Calculated properties

Crystal & Symmetry & System & Method & Remark & Result \\
\hline
reactant complex of the gas-phase protolysis Cu(P(CH3)3)(acac) + N2H4 → Cu(P(CH3)3)(NH2NH) + Hacac & - & singlet; Hacac: acetylacetone (enol), acac: acetylacetonate & ωB97X-D3(BJ) & - & Cu-O bond length (bond that breaks during the reaction) 2.05 angstrom; copper-oxygen bond order from Mayer analysis for the bond that the reaction breaks 0.60; H-N bond length (bond that breaks during the reaction) 1.02 angstrom; hydrogen-nitrogen bond order from Mayer analysis for the bond that the reaction breaks 0.99; d(Cu–N) for the bond formed by the reaction 2.16 angstrom; Mayer bond index of the Cu-N bond that the reaction creates 0.29 \\
isolated neutral Lu–Hg atom pair & - & Hg → Lu (at rest), vs. E_lab, classical scattering on the repulsive part of V(r), lowest state found & scalar-relativistic r2SCAN & not checked against measurements & nuclear stopping cross section at 215 eV 597 eV Å²; nuclear stopping cross section at 644 eV 1170 eV Å²; nuclear stopping cross section at 2146 eV 2340 eV Å²; nuclear stopping cross section at 6439 eV 4140 eV Å² \\
Co diffusion along the coincidence-site-lattice interface between Cu(111) and O-terminated α-quartz SiO2(0001) & - & 4:1 lattice match, 0° rotation, strains of 2.8% and 2.8% in SiO2 & DFT (r2SCAN) & this method missed its lab check; an idealized interface & vacancy-mediated migration barrier of substitutional Co on Cu sites along [-101], as an Co–vacancy pair 1.49 eV; vacancy-mediated migration barrier of substitutional Co on Cu sites along [1-21], as an Co–vacancy pair 1.49 eV; cobalt interstitial or interstitialcy migration barrier in the [1-21] direction 0.86 eV \\
the reaction Ni(iPr-amd)2* → Ni(iPr-amd)* + iPr-amd* on Ni/Si-terminated NiSi(111) precovered with 1.3 N(CH3)2 per nm² & - & 1.54 nm² cell, iPr-amd: N,N'-diisopropylacetamidinate & harmonic transition-state theory on rev-vdW-DF2 & this method missed its lab check on clean surfaces' barriers; the layer rearranges into a higher form than its reference, and a lower one may exist; the surface itself rearranges; DFT didn't follow the whole path; may be too fast, as any rise to the separated fragments isn't counted & log10 k_fwd (s⁻¹) at 200 °C 5.7; log10 k_fwd (s⁻¹) at 300 °C 6.8; log10 k_fwd (s⁻¹) at 400 °C 7.6 \\
orthorhombic IrSi & Pnma & rhenium atom occupying an iridium lattice site (Re_Ir) & RPBE on r2SCAN geometries & not checked against measurements & heat of solution of rhenium (references: bulk Re and bulk Ir) 1.40 eV \\
rutile TiO2 & P42/mnm & rhodium atom occupying a titanium lattice site (Rh_Ti), charge +2, spin 3/2, about C2 symmetry, nucleus: O with 3 Ti at 1.94 to 1.99 Å, 3.44 Å from the atom with the most spin, mean of 2 alike & hybrid DFT (HSE06) & the ground state is unsure & smallest-magnitude principal value of the ¹⁷O hyperfine tensor -0.06 MHz; principal component of A(¹⁷O) with the second-largest magnitude 0.60 MHz; ¹⁷O A-tensor eigenvalue of largest magnitude -5.18 MHz; core-polarisation term of the isotropic ¹⁷O HFCC 1.69 MHz \\
Ta & Im-3m & randomly placed Hf atoms on Ta sites, 3.0 per 100 lattice sites & DFT-PBEsol & - & density 17.0 g/cc; volumetric strain with respect to the ideal crystal with an equal number of sites (error bar of at least 0.5 percentage points) 0.5 % \\
F-Si(100)(2×1) with one Si-F bond on each dimer atom & - & one impact of a neutral 15 eV Ar atom, normally incident, offset 0.1 Å from the centre of the widest interatomic gap at the top, straight-line path 1.89 Å from one Si 1.2 Å below the top and 0.15 Å from a second Si 2.5 Å below the top, Ts = 0 K, depth positive into the host from its highest atom, negative above & r2SCAN molecular dynamics & one trajectory, not a mean & kinetic energy of the substrate at t = 518.6 fs 2.83 eV \\
reactant complex of the gas-phase ligand exchange Rh(C2H4)2(acac) + AlCl3 → Rh(C2H4)2Cl + Al(acac)Cl2 & - & singlet; acac: acetylacetonate & ωB97M-V//ωB97X-D3(BJ) & not checked against measurements & ΔH_298 with respect to the isolated reactants -142.6 kJ/mol \\
Q³ α-cristobalite SiO2(101) surface (4.9 SiOH nm⁻²) & - & band of the O-H stretch of weakly hydrogen-bonded OH bonded to Si (the lower in wavenumber of 2 such; 2 modes per cell) at the reacting site before the step O-H* + Mo(NtBu)2(NMe2)2 → O-Mo(NtBu)2(NMe2)* + HNMe2, A_cell = 1.6 nm² & r2SCAN+rVV10 & - & mean length of the bonds involved in the stretch 0.968 angstrom; longitudinal interatomic force constant (Cartesian IFC) of the bond 47.1 eV/Å²; hydrogen-bonded H···O separation 2.30 angstrom \\
indium zinc oxide (amorphous, 1 In per 2 Zn) & - & O atom (bonded to 1 In and 3 Zn; 2.65 Å from the defect) at an O vacancy (charge +2; the missing O was bonded to 1 In and 3 Zn; nearest metals Zn at 2.0 Å, Zn at 2.1 Å, Zn at 2.5 Å, In at 2.8 Å and In at 2.9 Å) & DFT (r2SCAN) & not checked against measurements; a learned potential made the glass; includes a lasting rearrangement of the glass; without the cell's charged background, about 0.2 eV higher per unit of positive charge; with the core hole its sign may differ & initial-state O 1s core-level binding energy shift relative to the O average in the defect-free film 0.46 eV; O 1s binding energy shift in the initial-state approximation, relative to the same atom without the defect 0.36 eV \\
gaseous AlH3(OMe2) & - & name: (dimethyl ether)trihydridoaluminium & G0W0@ωB97X-D3(BJ)//ωB97X-D3(BJ) & - & binding energy of occupied level 1, counted from the highest, with levels of like energy grouped 10.3 eV \\
amorphous Ga-Zn oxide (Ga:Zn = 1:5) & - & Zn atom (bonded to 4 O and 1 H; to 4 O without the defect; 2.02 Å from the defect) at interstitial H (charge -1; as H on metal; nearest metals Zn at 1.7 Å, Zn at 2.0 Å, Zn at 2.4 Å, Zn at 2.5 Å and Zn at 2.9 Å) & DFT (r2SCAN) & not checked against measurements; a learned potential made the glass; usually not the lowest form at this charge; without the cell's charged background, about 0.2 eV higher per unit of positive charge; with the core hole its sign may differ & initial-state Zn 1s core-level binding energy shift relative to the Zn average in the defect-free film -0.08 eV; Zn 1s binding energy shift in the initial-state approximation, relative to the same atom without the defect -0.10 eV \\
cassiterite (SnO2) & - & palladium atom occupying a tin lattice site (Pd_Sn), charge +1, spin 1/2, about C2v symmetry, nucleus: Pd with 6 O at 1.95 to 2.00 Å, part of the defect, 1.95 Å from the atom with the most spin & DD-PBE0 on HSE06 geometries & transition-metal guests' couplings missed their lab check; the orbital term is left out, and may be large & axial term (A∥ − a)/2 of the hyperfine interaction with the palladium-105 nucleus 9.64 MHz \\
a free-standing (110) film of 10 cation layers cut from zinc blende (F-43m) GaN & - & indexed on a 4.5 × 4.5 × 4.5 Å cell, 2×2 cell, with 6 H2O taken up on each face per 57 Å² cell & one-shot HSE06 on r2SCAN+rVV10 orbitals and geometries & not checked against measurements; some molecules are loosely bound and turn easily; sensitive to the arrangement of H; the k-mesh can miss a band edge & ionization energy averaged over both surfaces 5.79 eV; χ (mean of both faces) 2.55 eV; computed VBM–CBM gap (counting any surface states) 3.23 eV \\
the reaction CO* → C* + O* on Si-terminated NiSi2(111) precovered with 15.6 Si per nm² & - & 1.15 nm² cell & optB88-vdW//rev-vdW-DF2 & the same calculation in rev-vdW-DF2 missed its lab check on clean surfaces' barriers; the surface itself rearranges; an adsorbed state may be short-lived; the barrier may be too high, as the path starts above the reactants' lowest state & activation energy of the reverse reaction from the separately adsorbed products 1.27 eV \\
β-Ga2O3 & C2/m & Ca on Ga's site, charge 0, spin 1/2, on the Ga site with 6 O at a mean 2.00 Å, about C1 symmetry & r2SCAN on HSE06 geometries & - & total calcium spin population 0.00 electrons; total gallium spin population -0.02 electrons; total oxygen spin population 1.02 electrons \\
monoclinic HfO2 & - & barium–vacancy defect pair (Ba_Hf–v_O), q = +1, S = 1/2, 3-fold coordinated O site with a mean Hf–O distance of 2.08 Å, approximate C1 symmetry & PBEsol on HSE06 geometries & this charge is never the stable one & total barium spin population 0.04 electrons; total hafnium spin population -0.03 electrons; total oxygen spin population 0.99 electrons \\
a single Co adatom on Au(111) under 3% of biaxial tension & - & - & transition-state theory on RPBE with r2SCAN+rVV10's prefactor & not checked against measurements; only a scale, as the barrier is under 3 kT & hop frequency per pathway in the easiest direction at 25 °C 2.1e+11 s⁻¹; hop frequency per pathway in the easiest direction at 100 °C 3.7e+11 s⁻¹; hop frequency per pathway in the easiest direction at 250 °C 7e+11 s⁻¹; hop frequency per pathway in the easiest direction at 400 °C 9.9e+11 s⁻¹ \\
HfZrO4 & Pc & carbon–strontium defect pair (C_O–Sr_Hf), polar orthorhombic phase, Hf and Zr in alternate (001) planes, charge +1, spin 1/2, on the O site with 2 Hf and 2 Zr at a mean 2.19 Å, about C1 symmetry, nucleus: Hf with 6 O at 2.04 to 2.18 Å and 1 C at 2.36 Å, 2.36 Å from the atom with the most spin & hybrid DFT (HSE06) & this charge is never the stable one; the isotropic part lacks core polarization & ¹⁷⁷Hf HFC principal value Aii (lowest in magnitude) 1.14 MHz; principal component of A(¹⁷⁷Hf) with the second-largest magnitude -1.50 MHz; ¹⁷⁷Hf A-tensor eigenvalue of largest magnitude 12.0 MHz \\
an N vacancy with added O near the interface of Si3N4 on the polar faces of GaN & - & 1.4 Å into the amorphous Si3N4 from interface 2, the N face, (000-1), of GaN against Si3N4 & HISS & one site in one model; shallow levels aren't counted & stable charge state at the VBM of GaN 1 e; thermodynamically stable charge state at EF = E_CBM in GaN -1 e \\
wurtzite AlN & P63mc & Si on Al's site next to a vacancy of N, charge -1, spin 1/2, about Cs symmetry, nucleus: N with 4 Al at 1.88 to 2.00 Å, 2.0 Å from the atom with the most spin, mean of 2 alike & r2SCAN on HSE06 geometries & in a test radical the isotropic part was over 25% off the all-electron value & isotropic ¹⁴N hfcc 18.9 MHz; nitrogen-14 anisotropic hyperfine parameter (A∥ − a)/2 1.43 MHz \\
H/Ge(110) at a coverage of one H on every top-layer Ge atom & - & etch step (*Ge)(*GeH)2GeBr + HBr(g) → (*GeH)2GeBr2 + *GeH (HBr breaking the Ge-Ge back bond), 1.36 nm² slab model & r2SCAN+rVV10 & - & Ge-Br distance at the transition state (a bond that the reaction forms) 2.72 Å; Ge-H distance at the transition state (a bond that the reaction forms) 2.31 Å; scissile Br–H bond length in the transition structure 1.47 angstrom; scissile Ge–Ge bond length in the transition-state geometry 3.08 angstrom; lower bound on the imaginary frequency of the transition state 269 cm-1 \\
amorphous In-Ga oxide (In:Ga = 1:1) & - & O atom (bonded to 3 Ga at 1.84 to 1.90 Å), defect-free, quenched sample 5 & r2SCAN with semicore states & such values missed their lab check; a learned potential made the glass & ¹⁷O quadrupole coupling constant (C_Q) 5.65 MHz \\
H diffusion along the coincidence interface of Cu(111) with two sheets of graphene & - & matched at 12:13 surface cells, rotated by 16.1°, graphene strained by -1.5% and -1.5% & rev-vdW-DF2 & the same calculation in r2SCAN missed its lab check; an idealized interface & Arrhenius activation energy for diffusion along [-101], including any point-defect formation term 0.17 eV; Arrhenius activation energy for diffusion along [1-21], including any point-defect formation term 0.17 eV; activation energy in the easiest direction minus the bulk value -0.16 eV; minimum Qgb plus segregation energy, relative to lattice diffusion -0.77 eV \\
amorphous In-Ga-Zn oxide (In:Ga:Zn = 1:1:2) & - & Zn atom (bonded to 4 O at 1.93 to 1.99 Å), defect-free, quenched sample 7 & LAK on r2SCAN geometries & such values missed their lab check; a learned potential made the glass & QCC C_Q for Zn-67 30.5 MHz \\
oxygen vacancy (V_O) close to the interface between amorphous Al2O3 and amorphous SiO2 & - & in the amorphous SiO2, 1.7 Å away from interface 1 & TASK & one site in one model; the same calculation in HSE06 missed its lab check & +2/0 CTL referenced to the VBM of amorphous Al2O3 2.07 eV \\
HF-induced splitting of WO2(OH)-OWO2OH (WO3 model cluster) at its W–O bond under aqueous conditions & - & 2 additional explicit water molecules, 1 M etchant, pathway in which the metal first binds the incoming group & r2SCAN-D4/SMD//B3LYP-D4 & this method missed its lab check; includes the metal's uptake of water; the metal may hold too few waters; forms with a further bridge, which can be much lower, were left out & free energy of the pre-reaction complex with respect to the isolated reactants at 25 °C -17.5 kJ/mol; free energy of TS1 (W–F formation with H transfer) relative to the isolated reactants at 25 °C -18.3 kJ/mol; Gibbs energy change at 25 °C from the separated reactants to the first intermediate (bond uncleaved, metal bearing a new group other than water) -48.2 kJ/mol; TS2 free energy vs. free reactants (2 H transfers, 25 °C) -10.9 kJ/mol; G(INT2) − G(separated reactants) at 25 °C (bond intact, new non-aqua ligand on the metal) -32.8 kJ/mol; Gibbs free energy change from the separated reactants to the product complex at 25 °C -31.1 kJ/mol \\
reaction Rh(acac)(cod)* → Rh(acac)* + cod* on Rh(211) precovered with 7.9 NH per nm² & - & 1.78 nm² cell, acac: acetylacetonate, cod: 1,5-cyclooctadiene & r2SCAN+rVV10//rev-vdW-DF2 & the same calculation in rev-vdW-DF2 missed its lab check on clean surfaces' barriers; the surface itself rearranges; the path may rise further; only an estimate, as no saddle converged; the slab's lower magnetic state isn't used & activation energy from the adsorbed reactant 1.72 eV; energy of the activated complex relative to the reactant in the gas phase 0.09 eV \\
hexagonal La2O3 & P-3m1 & Co on La's site, net spin 3 μB at charge -1 and 2 μB at charge -2, in a metastable form at charge -1 & HISS & it has rearranged away from the named sites; the host also self-traps holes; such values missed their lab check & Eem for hole capture at q = -2 (vertical, if radiative) 2.98 eV; vertical photoionization energy for hole emission from charge state -1 5.60 eV \\
amorphous oxide with a metal composition of In:Ga:Zn = 3:2:1 & - & O atom (bonded to 3 In and 1 Ga; 2.59 Å from the defect) at interstitial H (charge -1; as a hydroxyl; nearest metals In at 2.6 Å, Ga at 2.6 Å, In at 2.6 Å, In at 2.6 Å and Ga at 2.9 Å) & DFT (r2SCAN) & not checked against measurements; a learned potential made the glass; it may ionize in a larger cell; metals trap two of the electrons, and in HSE06 such forms are almost never as stable as charge +1; without the cell's charged background, about 0.2 eV higher per unit of positive charge; with the core hole its sign may differ & initial-state O 1s core-level binding energy shift relative to the O average in the defect-free film -0.31 eV; O 1s binding energy shift in the initial-state approximation, relative to the same atom without the defect 0.12 eV \\
hafnon (HfSiO4) & - & gadolinium atom occupying a silicon lattice site (Gd_Si) & r2SCAN with HSE06 band edges & this method missed its lab check & lowest stable net charge -1 e \\